{"compound": "Sr3Ru2O7", "space_group": "I4/mmm, No. 139", "system": "-2.4% biaxial strain parallel to (001)", "method": "AM05", "theoretical band gap [eV]": 0.00}
{"compound": "Ag3ClI2", "space_group": "Imm2, No. 44", "method": "DFT-HSE06", "theoretical band gap [eV]": 2.40}
{"compound": "ordered In0.4Ga0.6P", "space_group": "Cm, No. 8", "system": "under uniaxial strain of -2.4% in the [010] direction", "method": "vdW-DF-cx", "theoretical band gap [eV]": 1.11, "measured": "In0.4Ga0.6P (alloy, F-43m): band gap 1.85 eV (approximate, 30-35 nm film made by In ion implantation into GaP(111) and annealing)"}
{"compound": "SrPdCu4", "space_group": "P-6m2, No. 187", "method": "rSCAN", "theoretical band gap [eV]": 0.00}
{"compound": "ordered SrAgP0.5Sb0.5", "space_group": "P-6m2, No. 187", "method": "N12", "theoretical band gap [eV]": 0.00}
{"compound": "C9H8ClNO3", "space_group": "P-1, No. 2", "system": "P = 6 GPa", "method": "HSE06+D3", "theoretical band gap [eV]": 3.73}
{"compound": "ordered Ga0.2Al0.8As0.8Sb0.2", "space_group": "I-4m2, No. 119", "method": "rev-vdW-DF2", "theoretical band gap [eV]": 0.90}
{"compound": "Fe2Rh5Si", "space_group": "Pbam", "method": "DFT-PBEsol", "theoretical band gap [eV]": 0.00}